Formula, Method, Remark, Forward barrier from the local minimum just before the transition state [eV], Reverse barrier from the local minimum just after the transition state [eV]
reaction CH3C(CH3)NCHCHN* → CH3C(CH2)NCHCHN* + H* on NiAl(100), non-spin-polarized r2SCAN+rVV10//rev-vdW-DF2, the same calculation in rev-vdW-DF2 missed its lab check; these minima needn't be the lowest, 0.680, 0.508
reaction SiH2F* → SiH2* + F* on NiSi(010), non-spin-polarized r2SCAN+rVV10//rev-vdW-DF2, the same calculation in rev-vdW-DF2 missed its lab check; these minima needn't be the lowest, 0.071, 0.804